First-principles data

PBEsol ΔSCF on r²SCAN+rVV10 geometries run on hydroxyl-covered monoclinic ZrO₂(1̄11) with a bridging OH density of 4.5 × 10¹⁴ cm⁻², Zr atom (in C7H12NZr; bonded to H, N and 5 C, and to 2 O of the surface) of the adsorbed product of the step O-Zr(C5H5)(NMe2)2* → O-ZrH(C5H5)(NMe2)* + MeN=CH2 (earlier: ZrCp(NMe2)3 binds at O-H and loses NMe2 as HNMe2), coverage 0.75 per nm² (remark: its lab check passed, but had no case like this; its calibration, in a metal, may not carry over; the product may have lower forms; less sure for a transition metal in a compound) finished: Zr 3d5/2 binding energy (referenced to the vacuum level of the adsorbate-free surface, calibrated to one measured line) = 185.17 eV
r²SCAN ΔSCF on r²SCAN+rVV10 geometries run on hydroxyl-covered monoclinic HfO₂(001) with a bridging OH density of 7.6 × 10¹⁴ cm⁻², Zr atom (in C11H24N3Zr; bonded to 3 N and 2 C, and to 2 O of the surface) of reacted ZrCp(NMe2)3 (turned into C11H24N3Zr (with H from the slab, on Hf and O)), coverage 0.95 per nm² (remark: its lab check passed, but had no case like this; its calibration, in a metal, may not carry over; other products may be lower; less sure for a transition metal in a compound) finished: Zr 3d5/2 binding energy (referenced to the vacuum level of the adsorbate-free surface, calibrated to one measured line) = 186.01 eV
HSE06 ΔSCF on r²SCAN+rVV10 geometries run on (101) face of alpha-cristobalite SiO₂ carrying 4.9 hydroxyls per square nanometre as single silanols, Zr atom (bonded to 4 O, and to O of the surface) of intact adsorbed Zr(OiPr)4, coverage 0.61 per nm² (remark: its lab check passed, but had no case like this; its calibration, in a metal, may not carry over; at best metastable, as a reacted form is lower; less sure for a transition metal in a compound) finished: Zr 3d5/2 binding energy (referenced to the vacuum level of the adsorbate-free surface, calibrated to one measured line) = 186.64 eV